{"compound": "V64SnSi31C32", "space_group": "P-6m2, No. 187", "method": "DFT (r2SCAN)", "density [g/cm³]": 5.35, "energy above the convex hull of competing phases [meV atom⁻¹]": 51, "atomisation energy per atom [eV per atom]": 5.97, "total density of states (TDOS) at E_F [per eV per atom]": 0.51}
{"compound": "Lu2SeS2", "space_group": "Immm", "method": "r2SCAN+rVV10", "density [g/cm³]": 6.44, "energy above the convex hull of competing phases [meV atom⁻¹]": 3, "atomisation energy per atom [eV per atom]": 5.84}
{"compound": "Gd2PdAl3", "space_group": "P63/mmc", "method": "DFT (r2SCAN)", "density [g/cm³]": 7.02, "energy above the convex hull of competing phases [meV atom⁻¹]": 7, "atomisation energy per atom [eV per atom]": 4.53, "total density of states (TDOS) at E_F [per eV per atom]": 0.65}
{"compound": "ScTi2N3", "space_group": "P-3m1, No. 164", "method": "DFT (r2SCAN)", "density [g/cm³]": 5.04, "energy above the convex hull of competing phases [meV atom⁻¹]": 11, "atomisation energy per atom [eV per atom]": 6.64, "total density of states (TDOS) at E_F [per eV per atom]": 0.35}
{"compound": "HoMgGe", "space_group": "P-62m, No. 189", "method": "DFT (r2SCAN)", "density [g/cm³]": 6.70, "energy above the convex hull of competing phases [meV atom⁻¹]": 84, "total density of states (TDOS) at E_F [per eV per atom]": 0.37}
{"compound": "Ca2MgZn", "space_group": "Fm-3m, No. 225", "method": "DFT (r2SCAN)", "density [g/cm³]": 2.56, "energy above the convex hull of competing phases [meV atom⁻¹]": 66, "atomisation energy per atom [eV per atom]": 1.95, "total density of states (TDOS) at E_F [per eV per atom]": 0.72}
{"compound": "Ti5VCo4", "space_group": "P4/mmm, No. 123", "method": "DFT (r2SCAN)", "density [g/cm³]": 6.38, "energy above the convex hull of competing phases [meV atom⁻¹]": 19, "atomisation energy per atom [eV per atom]": 4.99, "total density of states (TDOS) at E_F [per eV per atom]": 0.68}
{"compound": "rock-salt zirconium nitride", "method": "r2SCANh", "density [g/cm³]": 7.29, "energy above the convex hull of competing phases [meV atom⁻¹]": 29, "experiment": "density 7.34 g/cm³ (rock-salt (B1), theoretical density from lattice constant)"}